With HSE06, we obtain for Ga_As near the interface of Al2O3 on GaAs(001) with As termination (3.4 Å into the GaAs from interface 2, the lower As-terminated (001) face of GaAs against Al2O3, at a site bonded to 4 Ga) (remark: one site in one model; not converged with the cell's size; this method missed its lab check) an ε(0/-1) − E_VBM, GaAs of 0.51 eV, an EC − Et (0/-1, GaAs) of 0.74 eV, a thermodynamic charge-state transition energy (0/-1) measured from the valence band top of amorphous Al2O3 of 4.17 eV and a trap level (0/-1) below EC of a-Al2O3 of 1.27 eV. Calculations on the net reaction WCl5 (gas) + 5 Zn(C2H5)2 (gas) ⟶ W (solid) + 5 Zn(C2H5)Cl (gas) + 5 C2H4 (gas) + 5/2 H2 (gas) with CCSD(T) with measured sublimation enthalpies yield a 298 K reaction enthalpy of -1.33 eV. With a collision-limit estimate on CCSD(T)//PBE0-D3(BJ), we obtain for the gas-phase reaction HfI(OMe)3 → Hf(OMe)3 + I (remark: not checked against measurements) an upper-bound log10 k(p→∞) at 200 °C, with k in s⁻¹ of -24.1, an upper-bound log10 k(p→∞) at 300 °C, with k in s⁻¹ of -16.8 and an upper-bound log10 k(p→∞) at 400 °C, with k in s⁻¹ of -11.6. Calculations on the reaction Sc(acnac)2* + F* → Sc vacancy + ScF(acnac)2(g) (acnac = 4-iminopent-2-en-2-olate) at a top Sc atom (originally bonded to 5 F) on ScF3(100) surface at its five-coordinated site (periodic surface cell, 1.62 nm² in area) with rev-vdW-DF2//r²SCAN+rVV10 (remark: not checked against measurements; a state may be metastable; includes a rearrangement of the surface; the vacancy's form may be peculiar to r2SCAN+rVV10) yield an E_des(etch product) of 3.93 eV.